At the HSE06+D3 level, AsBrTe (space group P3m1) (fixed TeAsCl cell) shows a lowest optical phonon at the zone centre (negative if imaginary) of 79.90 cm⁻¹.
According to PET-OMAD-S (machine-learned potential), AlCuPt2 (space group Cmmm) has a lowest optical phonon at the zone centre (negative if imaginary) of 16.46 cm⁻¹.
According to DFT (r2SCAN), Al5As2P3 (space group R3m) (+1.5% biaxial strain parallel to (0001)) has a lowest optical phonon at the zone centre (negative if imaginary) of 65.29 cm⁻¹, a mean electronic relative permittivity of 7.720, a long-wavelength refractive index (mean over directions) of 2.778 and a birefringence (extraordinary less ordinary index) of -0.028.
At the HISS level, ZrFe5 (space group F-43m) (at 5 GPa) shows a lowest optical phonon at the zone centre (negative if imaginary) of 146.6 cm⁻¹.